Compound; System; Method; Remark; Result
amorphous SiO2 with 4.1 OH per nm²; "reaction [CHO2]* + Ru(EtCp)2 → EtCp* + [CHO2]Ru(EtCp) (Ru(EtCp)2 = bis(ethylcyclopentadienyl)ruthenium) at a full inhibitor layer of HCOOH (bound by HCOOH + OH* → CHO2* + H2O; 4.1 per nm²), less one molecule per cell,, 1.45 nm² cell, gas at 10 Pa"; transition-state theory on ωB97M-V//r2SCAN+rVV10; "not checked against measurements; from a constrained structure, not a true saddle; one patch of a glass that a learned potential made; the constraint may raise the top; the separated products may be too high; the slab has a lower form; with estimated vibrations"; "lg(r_net / s⁻¹) per site, competing pathways excluded, T = 150 °C -38.3; lg(r_net / s⁻¹) per site, competing pathways excluded, T = 250 °C -31.6; lg(r_net / s⁻¹) per site, competing pathways excluded, T = 350 °C -27.1"
a-Al2O3 slab with 7.2 surface OH per nm²; reaction O-H* + Ru(EtCp)(dmpd) → O-Ru(EtCp)* + Hdmpd (Ru(EtCp)(dmpd) = (2,4-dimethylpentadienyl)(ethylcyclopentadienyl)ruthenium), 1.11 nm² slab cell, gas phase at 10 Pa; transition-state theory on rev-vdW-DF2//r2SCAN+rVV10; "this method missed its lab check on sticking probabilities; crowded by its periodic images; one patch of a glass that a learned potential made; the slab has a lower form"; "lg(r_net / s⁻¹) per site, competing pathways excluded, T = 150 °C -5.7; lg(r_net / s⁻¹) per site, competing pathways excluded, T = 250 °C -5.1; lg(r_net / s⁻¹) per site, competing pathways excluded, T = 350 °C -4.7; lg(r_net / s⁻¹) per site, competing pathways excluded, T = 450 °C -4.4"
amine-functionalized monoclinic HfO2(001) bearing 3.8 bridging NH2 and 3.8 bridging OH groups per square nanometer; reaction NH2* + BuSH → SBu* + NH3 (BuSH = butanethiol), 1.06 nm² slab cell, gas phase at 10 Pa; transition-state theory on r2SCAN+rVV10; "this method missed its lab check on sticking probabilities; the slab has a lower form"; "lg(r_net / s⁻¹) per site, competing pathways excluded, T = 150 °C 2.9; lg(r_net / s⁻¹) per site, competing pathways excluded, T = 250 °C 2.3; lg(r_net / s⁻¹) per site, competing pathways excluded, T = 350 °C 1.8; lg(r_net / s⁻¹) per site, competing pathways excluded, T = 450 °C 1.5"
amorphous Si3N4 surface with 4.3 NH2 nm⁻² and 4.3 NH nm⁻²; "reaction [C5H7O2]* + Mo(CO)6 → [C5H7O2]Mo(CO)5* + CO at a full inhibitor layer of acetylacetone (enol) (bound by Hacac + NH2* → C5H7O2* + NH3; 3.4 per nm²), less one molecule per cell,, 1.16 nm² slab cell, gas phase at 10 Pa"; transition-state theory on r2SCAN+rVV10; "not checked against measurements; an unconfirmed saddle; its edge-sharing tetrahedra may be unusually reactive; one patch of a glass that a learned potential made; the slab has a lower form; with estimated vibrations"; "lg(r_net / s⁻¹) per site, competing pathways excluded, T = 150 °C -7.8; lg(r_net / s⁻¹) per site, competing pathways excluded, T = 250 °C -6.3; lg(r_net / s⁻¹) per site, competing pathways excluded, T = 350 °C -5.3"
clean (0001) facet of Ru; "reaction Ru(EtCp)2 → C14H17Ru* + H* (by C-H scission; Ru(EtCp)2 = bis(ethylcyclopentadienyl)ruthenium) at a full inhibitor layer of methoxytrimethylsilane (bound by SiMe3(OMe) → SiC4H11O* + ½ H2; 2.5 per nm²), less one molecule per cell,, 1.57 nm² slab cell, gas phase at 10 Pa"; transition-state theory on r2SCAN+rVV10; "not checked against measurements; a higher saddle may lie on the way; assumes that the H is carried off; with estimated vibrations"; "lg(r_net / s⁻¹) per site, competing pathways excluded, T = 150 °C 4.0; lg(r_net / s⁻¹) per site, competing pathways excluded, T = 250 °C 3.2; lg(r_net / s⁻¹) per site, competing pathways excluded, T = 350 °C 2.5"
clean (110) facet of W; "reaction C7H5O* + H2O → benzaldehyde + OH* at a full inhibitor layer of benzaldehyde (bound by benzaldehyde → C7H5O* + ½ H2; 2.0 per nm²), 1.48 nm² slab cell, gas phase at 10 Pa"; transition-state theory on r2SCAN+rVV10; "this method missed its lab check on layers' densities and losses; includes a rearrangement of the surface; the loss may only thin the layer"; "lg(r_net / s⁻¹) per site, competing pathways excluded, T = 150 °C -37.6; lg(r_net / s⁻¹) per site, competing pathways excluded, T = 250 °C -26.4; lg(r_net / s⁻¹) per site, competing pathways excluded, T = 350 °C -19.3; lg(r_net / s⁻¹) per site, competing pathways excluded, T = 450 °C -15.3"